Computed values

* Y3Ag3Ga8 (C2/m), point defect Ti_Y (17-fold site), 1 in 6: hybrid DFT (HSE06) (remark: doubtful: it includes the strain energy of another functional's geometry) substitution energy 2.00 eV
* MgPt6Bi (P4/mmm), Ag substituting for Pt (next to 4 Mg and 8 Pt), 1 in 24: DFT (PBEsol) substitution energy 0.53 eV
* arsenopyrite-type IrN2, point defect C_N (site 2 of 2), 1 in 24: MACE-MPA-0 (machine-learned potential) (remark: doubtful) substitution energy 0.42 eV
* cinnabar-type HgSe, point defect Na_Hg, 1 in 12: DFT (PBEsol) substitution energy -0.69 eV
* CoTe (P4/nmm), point defect Au_Co, 1 in 16: MS1 (remark: doubtful: it includes the strain energy of another functional's geometry) substitution energy 0.23 eV
* Ti4SnSiN2 (P-6m2), point defect As_N, 1 in 8: hybrid DFT (HSE06) substitution energy 4.19 eV
* L12 TiPt3 (Pm-3m), point defect Au_Ti, 1 in 8: DFT (LDA) (remark: doubtful: it includes the strain energy of another functional's geometry) substitution energy 2.71 eV
* full-Heusler ScPd2Sn, point defect Ta_Sc, 1 in 8: DFT (PBEsol) substitution energy 2.14 eV
* Mg2YBiO6 (R3), point defect W_Bi, 1 in 4: r2SCAN+rVV10 (remark: doubtful: it includes the strain energy of another functional's geometry) substitution energy -4.67 eV
* CrMn2Co (Fm-3m), point defect Fe_Co, 1 in 8: BEEF-vdW (remark: doubtful: it includes the strain energy of another functional's geometry) substitution energy 0.25 eV
* GaAlS2Se (Cm), point defect Si_Al, 1 in 6: DFT (PBEsol) substitution energy 2.55 eV
* Ti3V3C5N (P4/mmm), O substituting for C (site 3 of 3), 1 in 20: DFT (r2SCAN) (remark: doubtful: the cells may be in different spin or electronic states, so their differences needn't come from the stated change) substitution energy -4.29 eV
* Ru2Al3 (I4/mmm), point defect Ta_Ru, 1 in 10: hybrid DFT (HSE06) (remark: doubtful: it includes the strain energy of another functional's geometry) substitution energy 2.23 eV
* antiperovskite Rb3AuO, point defect Se_O, 1 in 7: DFT (PBEsol) substitution energy 0.48 eV
* CaAl2Te4 (Cccm), point defect Ge_Al, 1 in 12: PET-MAD-S 1.6 (machine-learned potential) substitution energy 1.60 eV
* Ti3Cu4Al (Pmm2), point defect Pd_Cu (site 3 of 3), 1 in 16: hybrid DFT (HSE06) substitution energy -1.23 eV
* Mg7Ga4 (P-6m2), point defect Pb_Ga (11-fold site), 1 in 12: DFT (PBEsol) substitution energy 0.42 eV
* PtPd9Sn2 (P4/mmm), point defect Bi_Sn, 1 in 4: DFT (PBEsol) substitution energy 1.16 eV
* Zn6SeTe5 (Pmm2), Li substituting for Zn (site 1 of 4), 1 in 12: vdW-DF-cx (remark: doubtful: it includes the strain energy of another functional's geometry) substitution energy -0.36 eV
* Zr3Ti3NiSb2 (P31m), point defect Ag_Ti, 1 in 9: r2SCAN+SOC (remark: doubtful: it includes the strain energy of another functional's geometry) substitution energy 0.74 eV
* BaIr2In9 (P6/mmm), point defect Zn_In (10-fold site), 1 in 18: MACE-MPA-0 (machine-learned potential) substitution energy 0.28 eV
* cubic HfV2O7 (Pa-3), point defect Ge_O (next to 2 V), 1 in 28: DFT (PBEsol) substitution energy 6.99 eV
* Ti2Sn (P63/mmc), point defect Bi_Ti (11-fold site), 1 in 24: DFT (PBEsol) substitution energy 2.83 eV
* Ti2MnF9 (P-3m1), point defect O_F (next to 1 Mn and 1 Ti), 1 in 27: DFT (r2SCAN) substitution energy 0.53 eV
* 2H-WSe2, point defect Rh_W, 1 in 8: r2SCAN+D3(BJ) substitution energy 2.43 eV
* La9ScSn2 (P4/mmm), point defect Al_Sn, 1 in 4: DFT (r2SCAN) substitution energy 1.25 eV
* Co6BGe2 (P-62m), point defect Si_Ge, 1 in 6: PET-OMat-S (machine-learned potential) substitution energy -0.83 eV
* 2H-ScCuO2 (P63/mmc), Hf substituting for Sc, 1 in 8: DFT (PBEsol) substitution energy 1.83 eV
* NbRhPtCu (I-4m2), Pd substituting for Rh, 1 in 8: DFT (r2SCAN) substitution energy 0.23 eV
* AgAl4 (I4/mmm), point defect Cd_Ag, 1 in 5: vdW-DF2 substitution energy 0.51 eV
* GaAl3N2As2 (Pm), point defect Sn_Al (site 1 of 3), 1 in 12: DFT (LDA) (remark: doubtful: it includes the strain energy of another functional's geometry) substitution energy 2.00 eV
* Sn2S3Se, point defect Sb_Se in a sheet, 1 in 6: PET-OMat-S (machine-learned potential) substitution energy 1.63 eV